crystal & case & method & remark & result \\
\hline
Y on the Hf sublattice at the 180° domain boundary on (100) in polar orthorhombic HfO2 (Pca2_1, No. 29) & with the tetragonal pattern kept and the polar layers in register, charge -1, defect at (0, 0, 0) of the non-polar parent's cell, one defect per 51 Å² of wall & r²SCAN on r²SCAN+rVV10 geometries & not checked against measurements; the fixed cell favours places midway through a step; uncorrected for its images' field, which can attract the wall & Eb to the domain wall (positive if attractive) 0.079 eV \\
N on the O sublattice at the 180° domain boundary on (010) in polar orthorhombic Hf0.5Zr0.5O2 (Pca2_1, No. 29) & with the tetragonal pattern kept and the polar layers in register, cations ordered in planes that alternate along c, at +1% biaxial strain across the polar axis, charge -1, defect at (0.25, 0.75, 0.25) of the non-polar parent's cell, 3-fold O site, one defect per 53 Å² of wall & PBEsol on r²SCAN+rVV10 geometries & not checked against measurements; the wall slides freely from some places; the wall is held partway through a step, so it depends on the defects' spacing; uncorrected for its images' field, which can attract the wall & Eb to the domain wall (positive if attractive) 0.160 eV \\
F_O at the 180° (11-20) DW in R3c-LiNbO3 & the Y wall, charge +1, defect at (0.875, 0.25, 0.625) of the non-polar parent's rhombohedral cell, one defect per 82 Å² of wall & LDA on r²SCAN+rVV10 geometries & not checked against measurements; uncorrected for its images' field, which can attract the wall & Eb to the domain wall (positive if attractive) 0.053 eV; magnitude of the energy change of the defect from one domain to the other 0.002 eV \\
Si in place of Al at the 180° domain wall on (21-30) in wurtzite AlN & an IDB* with a kink every 2½ cells, whose step moves those kinks, at +2% biaxial strain across the polar axis, charge +1, one defect per 82 Å² of wall & HSE06 on r²SCAN+rVV10 geometries & not checked against measurements; uncorrected for its images' field, which can attract the wall & Eb to the domain wall (positive if attractive) 0.083 eV; magnitude of the energy change of the defect from one domain to the other 0.000 eV \\
Nb on the Ga site at the 180° domain boundary on the (10-10) plane in wurtzite GaN & the zigzag inversion boundary IDB*, charge +2, one defect per 99 Å² of wall & LDA on r²SCAN+rVV10 geometries & not checked against measurements; uncorrected for its images' field, which can attract the wall & Eb to the domain wall (positive if attractive) 0.203 eV; magnitude of the energy change of the defect from one domain to the other 0.000 eV \\
a proton bound to O at the 180° domain wall on (010) in polar orthorhombic (Pca21) HfO2 & with the tetragonal pattern kept and the polar layers in register, charge +1, defect at (0.25, 0.75, 0.25) of the non-polar parent's cell, 3-fold O site, one defect per 53 Å² of wall & r²SCAN on r²SCAN+rVV10 geometries & not checked against measurements; the proton changes its anion as the wall passes; a lower form on the path isn't counted; uncorrected for its images' field, which can attract the wall & Eb to the domain wall (positive if attractive) -0.009 eV \\
a proton bound to N at the 180° domain wall on (10-10) in wurtzite AlN & the zigzag inversion boundary IDB*, charge +1, one defect per 185 Å² of wall & PBEsol on r²SCAN+rVV10 geometries & not checked against measurements; uncorrected for its images' field, which can attract the wall & Eb to the domain wall (positive if attractive) 0.550 eV; magnitude of the energy change of the defect from one domain to the other 0.000 eV \\
Mo_Nb at the 180° (11-20) DW in R3c-LiNbO3 & the Y wall, charge +1, defect at (0, 0, 0) of the non-polar parent's rhombohedral cell, one defect per 82 Å² of wall & r²SCAN+rVV10 & not checked against measurements; uncorrected for its images' field, which can attract the wall & Eb to the domain wall (positive if attractive) -0.025 eV; magnitude of the energy change of the defect from one domain to the other 0.000 eV \\
Si substituting for Al paired with C substituting for N at the 180° domain wall on (21-30) in wurtzite AlN & an IDB* with a kink every 2½ cells, whose step moves those kinks, charge 0, defect at (0.333, 0.667, 0) and (-0.333, 0.333, 0) of the non-polar parent's cell, one defect per 82 Å² of wall & r²SCAN+rVV10 & not checked against measurements & Eb to the domain wall (positive if attractive) 0.069 eV; magnitude of the energy change of the defect from one domain to the other 0.000 eV \\
Si on the Hf sublattice at the 180° domain boundary on (010) in polar orthorhombic Hf0.5Zr0.5O2 (Pca2_1, No. 29) & with the tetragonal pattern reversed and the polar layers in register, which is locally Pbca, cations ordered in planes that alternate along c, charge 0, defect at (0, 0, 0) of the non-polar parent's cell, one defect per 53 Å² of wall & LDA on r²SCAN+rVV10 geometries & not checked against measurements & Eb to the domain wall (positive if attractive) 0.011 eV; magnitude of the energy change of the defect from one domain to the other 0.001 eV \\
Y substituting for Al paired with O substituting for N at the 180° domain wall on (10-10) in wurtzite AlN & the zigzag inversion boundary IDB*, charge +1, defect at (0.333, 0.667, 0) and (-0.333, 0.333, 0) of the non-polar parent's cell, one defect per 93 Å² of wall & r²SCAN+rVV10 & not checked against measurements; uncorrected for its images' field, which can attract the wall & Eb to the domain wall (positive if attractive) 0.202 eV; magnitude of the energy change of the defect from one domain to the other 0.000 eV \\
(Sc_Al)₂ complex at the 180° domain wall lying in the (21-30) plane of wurtzite AlN & an IDB* with a kink every 2½ cells, whose step moves those kinks, charge 0, defect at (0.333, 0.667, 0) and (-0.667, 0.667, 0) of the non-polar parent's cell, one defect per 82 Å² of wall & r²SCAN on r²SCAN+rVV10 geometries & not checked against measurements & Eb to the domain wall (positive if attractive) 0.063 eV; magnitude of the energy change of the defect from one domain to the other 0.000 eV \\
Hf on the Zr sublattice at the 180° domain boundary on (100) in polar orthorhombic Hf0.5Zr0.5O2 (Pca2_1, No. 29) & with the tetragonal pattern kept and the polar layers in register, cations ordered in planes that alternate along c, charge 0, defect at (0.5, 0, 0.5) of the non-polar parent's cell, one defect per 51 Å² of wall & r²SCAN on r²SCAN+rVV10 geometries & not checked against measurements; the fixed cell favours places midway through a step & Eb to the domain wall (positive if attractive) 0.002 eV \\
Mg on the Zn site at the 180° domain boundary on the (10-10) plane in wurtzite ZnO & the zigzag inversion boundary IDB*, charge 0, one defect per 101 Å² of wall & r²SCAN+rVV10 & not checked against measurements & Eb to the domain wall (positive if attractive) 0.019 eV; magnitude of the energy change of the defect from one domain to the other 0.000 eV \\
Zr substituting for Ti at the 180° domain wall on (100) in tetragonal BaTiO3 & with a and b clamped to SrTiO3, charge 0, defect at (0.5, 0.5, 0.5) of the non-polar parent's cell, one defect per 65 Å² of wall & HSE06 on r²SCAN+rVV10 geometries & not checked against measurements & Eb to the domain wall (positive if attractive) 0.027 eV; magnitude of the energy change of the defect from one domain to the other 0.000 eV \\
Si in place of Ga at the 180° domain wall on (10-10) in wurtzite GaN & the zigzag inversion boundary IDB*, charge +1, one defect per 99 Å² of wall & r²SCAN+rVV10 & not checked against measurements; uncorrected for its images' field, which can attract the wall & Eb to the domain wall (positive if attractive) 0.185 eV; magnitude of the energy change of the defect from one domain to the other 0.000 eV \\
vacancy of Li at the 180° domain wall on (11-20) in R3c LiNbO3 & the Y wall, charge -1, defect at (0.25, 0.25, 0.25) of the non-polar parent's rhombohedral cell, one defect per 82 Å² of wall & r²SCAN+rVV10 & not checked against measurements; uncorrected for its images' field, which can attract the wall & Eb to the domain wall (positive if attractive) 0.107 eV; magnitude of the energy change of the defect from one domain to the other 0.001 eV \\
N in place of O at the 180° domain wall on (010) in polar orthorhombic (Pca21) HfO2 & with the tetragonal pattern reversed and the polar layers in register, which is locally Pbca, at +1% biaxial strain across the polar axis, charge -1, defect at (0.25, 0.25, 0.25) of the non-polar parent's cell, 4-fold O site, one defect per 53 Å² of wall & HSE06 on r²SCAN+rVV10 geometries & not checked against measurements; uncorrected for its images' field, which can attract the wall & Eb to the domain wall (positive if attractive) 0.038 eV; magnitude of the energy change of the defect from one domain to the other 0.000 eV \\
O-bound H⁺ at the 180° DW on (010) in o-ZrO2 (Pca2_1) & with the tetragonal pattern reversed and the polar layers in register, which is locally Pbca, charge +1, defect at (0.25, 0.75, 0.25) of the non-polar parent's cell, 3-fold O site, one defect per 54 Å² of wall & r²SCAN+rVV10 & not checked against measurements; uncorrected for its images' field, which can attract the wall & Eb to the domain wall (positive if attractive) 0.017 eV; magnitude of the energy change of the defect from one domain to the other 0.001 eV \\
a vacancy of O at the head-to-tail 90° domain wall on (101) in tetragonal PbTiO3 & charge +2, defect at (0.5, 0, 0.5) of the non-polar parent's cell, one defect per 89 Å² of wall & LDA on r²SCAN+rVV10 geometries & not checked against measurements; the periodic cell distorts the wall's potential step; uncorrected for its images' field, which can attract the wall & Eb to the domain wall (positive if attractive) 0.273 eV; magnitude of the energy change of the defect from one domain to the other 0.008 eV \\
La on the Ga site at the 180° domain boundary on the (10-10) plane in wurtzite GaN & the zigzag inversion boundary IDB*, charge 0, one defect per 99 Å² of wall & LDA on r²SCAN+rVV10 geometries & not checked against measurements & Eb to the domain wall (positive if attractive) 0.178 eV; magnitude of the energy change of the defect from one domain to the other 0.000 eV \\
Fe on the Al site at the 180° domain boundary on the (10-10) plane in wurtzite AlN & the zigzag inversion boundary IDB*, charge 0, one defect per 93 Å² of wall & r²SCAN+rVV10 & not checked against measurements & Eb to the domain wall (positive if attractive) 0.021 eV; magnitude of the energy change of the defect from one domain to the other 0.000 eV \\
Mg on the Al site at the 180° domain boundary on the (10-10) plane in wurtzite AlN & the zigzag inversion boundary IDB*, charge -1, one defect per 185 Å² of wall & LDA on r²SCAN+rVV10 geometries & not checked against measurements; uncorrected for its images' field, which can attract the wall & Eb to the domain wall (positive if attractive) 0.090 eV; magnitude of the energy change of the defect from one domain to the other 0.000 eV \\
missing O atom at the (010) 180° domain wall of ferroelectric orthorhombic HfO2 (space group Pca2₁) & with the tetragonal pattern reversed and the polar layers in register, which is locally Pbca, charge 0, defect at (0.25, 0.25, 0.25) of the non-polar parent's cell, 4-fold O site, one defect per 53 Å² of wall & HSE06 on r²SCAN+rVV10 geometries & not checked against measurements & Eb to the domain wall (positive if attractive) 0.007 eV; magnitude of the energy change of the defect from one domain to the other 0.001 eV \\
Gd on the Hf sublattice at the 180° domain boundary on (110) in polar orthorhombic Hf0.5Zr0.5O2 (Pca2_1, No. 29) & with the tetragonal pattern reversed and the polar layers in register, cations ordered in planes that alternate along c, charge -1, defect at (0.5, 0.5, 0) of the non-polar parent's cell, one defect per 74 Å² of wall & PBEsol on r²SCAN+rVV10 geometries & not checked against measurements; uncorrected for its images' field, which can attract the wall & Eb to the domain wall (positive if attractive) 0.142 eV; magnitude of the energy change of the defect from one domain to the other 0.000 eV \\
Be on the Ga site at the 180° domain boundary on the (10-10) plane in wurtzite GaN & the zigzag inversion boundary IDB*, charge -1, one defect per 99 Å² of wall & HSE06 on r²SCAN+rVV10 geometries & not checked against measurements; uncorrected for its images' field, which can attract the wall & Eb to the domain wall (positive if attractive) 0.152 eV; magnitude of the energy change of the defect from one domain to the other 0.000 eV \\
(Y_Zr, V_O) defect pair at the 180° domain wall parallel to (100) in the polar orthorhombic Pca2₁ phase of ZrO2 & with the tetragonal pattern reversed and the polar layers in register, charge +1, defect at (0, 0, 0) and (0.25, -0.25, -0.25) of the non-polar parent's cell, 3-fold O site, one defect per 51 Å² of wall & LDA on r²SCAN+rVV10 geometries & not checked against measurements; the wall slides freely from some places; the wall is held partway through a step, so it depends on the defects' spacing; uncorrected for its images' field, which can attract the wall & Eb to the domain wall (positive if attractive) 0.800 eV \\
Al on the Zn site at the 180° domain boundary on the (21-30) plane in wurtzite ZnO & an IDB* with a kink every 2½ cells, whose step moves those kinks, charge +1, one defect per 89 Å² of wall & r²SCAN on r²SCAN+rVV10 geometries & not checked against measurements; uncorrected for its images' field, which can attract the wall & Eb to the domain wall (positive if attractive) 0.115 eV; magnitude of the energy change of the defect from one domain to the other 0.001 eV \\
Mg on the Ga site at the 180° domain boundary on the (21-30) plane in wurtzite GaN & an IDB* with a kink every 2½ cells, whose step moves those kinks, charge -1, one defect per 87 Å² of wall & LDA on r²SCAN+rVV10 geometries & not checked against measurements; uncorrected for its images' field, which can attract the wall & Eb to the domain wall (positive if attractive) 0.093 eV; magnitude of the energy change of the defect from one domain to the other 0.000 eV \\
Sr in place of Ba at the 180° domain wall on (100) in tetragonal BaTiO3 & with a and b clamped to SrTiO3, charge 0, defect at (0, 0, 0) of the non-polar parent's cell, one defect per 65 Å² of wall & LDA on r²SCAN+rVV10 geometries & not checked against measurements & Eb to the domain wall (positive if attractive) 0.000 eV; magnitude of the energy change of the defect from one domain to the other 0.000 eV \\
Al on the Hf sublattice at the 180° domain boundary on (010) in polar orthorhombic Hf0.5Zr0.5O2 (Pca2_1, No. 29) & with the tetragonal pattern kept and the polar layers in register, cations ordered in planes that alternate along c, at +1% biaxial strain across the polar axis, charge -1, defect at (0, 0, 0) of the non-polar parent's cell, one defect per 53 Å² of wall & r²SCAN on r²SCAN+rVV10 geometries & not checked against measurements; the wall slides freely from some places; the wall is held partway through a step, so it depends on the defects' spacing; uncorrected for its images' field, which can attract the wall & Eb to the domain wall (positive if attractive) 0.390 eV \\
B on the Al site at the 180° domain boundary on the (10-10) plane in wurtzite AlN & the zigzag inversion boundary IDB*, charge 0, one defect per 93 Å² of wall & LDA on r²SCAN+rVV10 geometries & not checked against measurements & Eb to the domain wall (positive if attractive) 0.137 eV; magnitude of the energy change of the defect from one domain to the other 0.000 eV \\